1. fluorinated β-Ga2O3(010) with 11.6 F/nm², reaction Ga* + 3 F* + iPrOH(g) → Ga vacancy + GaF2(OiPr)(g) + HF(g) at a top Ga atom (originally bonded to 3 F and 2 O), 1.37 nm² cell: HSE06-D3(BJ)//r2SCAN+rVV10 (remark: r2SCAN+rVV10 missed its lab check on which materials etch; the surface is metastable, as it has a lower form) overall reaction energy per removed atom 4.48 eV
2. the Si adatom on Si-terminated ThSi2-type LaSi2(112), ideal cut, lowest-energy termination: PBEsol (remark: the same calculation in r2SCAN missed its lab check on pure metals' adatoms; a lower path may exist; this ideal face wouldn't be stable in equilibrium) energy barrier to migration parallel to [-110] 1.41 eV
3. pair of neutral Se and Xe atoms in vacuum, lowest electronic state found, the interaction energy over the bare nuclei's repulsion: scalar-relativistic r2SCAN (remark: not checked against measurements) φ(r = 0.3 Å) 0.122, φ(r = 0.35 Å) 0.0968, φ(r = 0.4 Å) 0.0770, φ(r = 0.45 Å) 0.0611, φ(r = 0.5 Å) 0.0496, φ(r = 0.6 Å) 0.0342
4. amorphous HfO2 with 6.7 OH per 100 Å² of surface, reaction Hf(NMe2)4 → HfC8H24N4(H)* (in which the surface's O-H bond parts, with what it took from the surface in brackets; Hf(NMe2)4 = tetrakis(dimethylamido)hafnium) at a full inhibitor layer of 1,3-dimethylimidazol-2-ylidene (bound by IMe + H* → C5H9N2*; 0.8 per nm²), 1.19 nm² cell: r2SCAN+rVV10 (remark: not checked against measurements; one patch of a glass that a learned potential made) TS energy relative to separated reactants -1.34 eV, shift of the transition-state energy by the inhibitor, inhibited less uninhibited surface, each at its best site 1.11 eV
5. S substituting for Ti at the (011) twin boundary in C54 TiSi2, one solute atom per 1.13 nm², with a the shortest axis and c the longest: RPBE (remark: not checked against measurements; the fracture surfaces are metastable) free-surface minus interface segregation energy per solute atom (Rice-Wang, negative = embrittling), with the most stable site on either fracture surface -3.33 eV
6. Al on W's site in free-standing monolayer 2H-WS2: r2SCAN+rVV10 (remark: such values missed their lab check) E(1+/0) - E_VBM -0.05 eV, E_CBM - E(1+/0) 2.03 eV, CTL (+1/0) w.r.t. vacuum -6.01 eV, E(0/1-) - E_VBM 1.08 eV, E_CBM - E(0/1-) 0.89 eV, CTL (0/-1) w.r.t. vacuum -4.87 eV
7. N dopant at the O site of amorphous In-Zn-O with cation ratio In:Zn = 1:5, at an O site originally bonded to Zn at 2.02 Å, Zn at 2.04 Å, Zn at 2.05 Å, In at 2.30 Å, Fermi level at the conduction band minimum, against ½N2 and ½O2: DD-PBE0 (remark: a learned potential made the glass; not checked against measurements, and a related check on crystals missed; one site in one model) formation energy in charge state +1 5.21 eV, formation energy in charge state -1 3.50 eV
8. free-standing fluorite (Fm-3m) CeO2(110) slab with 8 cation layers, with 2 HF taken up on each face per 42 Å² cell: one-shot HSE06 on r2SCAN+rVV10 orbitals and geometries (remark: not checked against measurements; sensitive to the arrangement of H; one-shot gaps come out too wide in this compound; the k-mesh can miss a band edge) electron affinity referenced to the higher of the slab's two vacuum levels 4.77 eV, electron affinity (E_vac − EC), lower-E_vac surface 2.87 eV, computed E_gap (counting any surface states) 4.36 eV
9. pristine CoSi2(111) terminated by a complete Si–Co–Si triple layer, O atom (bonded to C, and to Si of the surface) of intact adsorbed Mo(CO)6, coverage 0.91 per nm²: RPBE ΔSCF on r2SCAN+rVV10 geometries (remark: its lab check passed, but had no case like this; at best metastable, as a reacted form is lower) binding energy of the O 1s photoemission line (zero at the Fermi level, calibrated using one measured line) 531.97 eV
10. zinc monoxide, nitrogen interstitial defect, net spin 0 μB at charge +3 and 1 μB at charge +2: r²SCAN (remark: the same atoms are lower as another defect; a lower electronic state was found; one charge is never the lowest (negative U); one charge would lose its carrier to a band; such barriers missed their lab check, and real ones can be far lower) ΔEb for hole capture, q = +2 (classical, from potential energy curves along the configuration coordinate) 0.42 eV
11. one Cu atom on free-standing monolayer 1H-MoTe2 with two Te vacancies, one in each face and as close as they can be: RPBE on r2SCAN+rVV10 geometries (remark: not checked against measurements; leaving the opening costs more) out-of-plane migration barrier through the layer from the landing site 0.96 eV
12. otherwise H-terminated Si(111), reaction GaCl3(g) → GaCl2* + Cl* (dissociative adsorption) at two neighbouring top atoms (bare Si and bare Si), 1.15 nm² cell: RPBE//r2SCAN+rVV10 (remark: not checked against measurements) ΔE_rxn from the separated reactants to the product -2.26 eV
13. clean W(110), Si atom (in F3Si; bonded to 3 F, and to W of the surface) of reacted SiF4 (split into F3Si (on W) and F (on W)), coverage 0.88 per nm²: RPBE ΔSCF on r2SCAN+rVV10 geometries (remark: not checked against measurements; other products may be lower) Si 2p3/2 chemical shift from silicon bonded to 4 F in the free SiF4 molecule, vacuum-referenced by adding the adsorbate-free surface's work function -5.13 eV
14. gaseous RuCl(NH2), name: amidochlororuthenium: ωB97M-V//ωB97X-D3(BJ) (remark: not checked against measurements) adiabatic ionisation potential (AIP) 8.52 eV, EA_v 1.85 eV, electron affinity E(optimized neutral) − E(optimized anion) 1.95 eV
15. methylated amorphous SiO2 (a model of SiOCH), with 2.8 Si-CH3 and 1.4 OH per nm², butylamine adsorbed, 1.45 nm² cell: rev-vdW-DF2//r2SCAN+rVV10 (remark: not checked against measurements; one patch of a glass that a learned potential made; the slab may have a lower form) molecular ΔE_ads (negative for binding) -1.03 eV
16. the gas-phase reaction FeI3 → FeI2 + I: CCSD(T)//PBE0-D3(BJ) (remark: a large T1 diagnostic) BDE at 298 K 146.0 kJ/mol